Computed values

BiAu<sub>3</sub>Sr<sub>4</sub> [I4/mmm, no. 139] | r²SCAN | density of states within about 0.4 eV of the Fermi level: 0.487 states/eV per atom
SnZn<sub>8</sub>Cu<sub>4</sub> [C2/m, no. 12] | GGA-PBEsol | density of states within about 0.4 eV of the Fermi level: 0.294 states/eV per atom
Pt<sub>3</sub>Zr<sub>2</sub>Si<sub>4</sub> [P2<sub>1</sub>/c, no. 14] | HISS | density of states within about 0.4 eV of the Fermi level: 0.257 states/eV per atom
Pd<sub>6</sub>TaHf [P6<sub>3</sub>/mmc, no. 194], neutral vacant Hf site, 48-site supercell | HSE12 | density of states within about 0.4 eV of the Fermi level: 0.218 states/eV per atom
Sc<sub>5</sub>S<sub>6</sub> [C2/m, no. 12], Y substituting for Sc (site 3 of 3), 1/15 substitution | r²SCAN | density of states within about 0.4 eV of the Fermi level: 0.393 states/eV per atom
Zn<sub>2</sub>CuRu [P4/mmm, no. 123], neutral vacant Ru site, 32-site supercell | GGA-PBEsol | density of states within about 0.4 eV of the Fermi level: 0.390 states/eV per atom
GaFe [R-3m, no. 166], Cu substituting for Fe (site 1 of 3), 1/13 substitution | r²SCAN | density of states within about 0.4 eV of the Fermi level: 0.433 states/eV per atom | spin polarisation near the Fermi level: -57.54 % | net spin moment of the cell: 27.77 μB | largest spin moment on one atom: 2.641 μB
Al<sub>2</sub>Pt<sub>3</sub>La [P6/mmm, no. 191], neutral vacant La site, 36-site supercell | r²SCAN+SOC | density of states within about 0.4 eV of the Fermi level: 0.356 states/eV per atom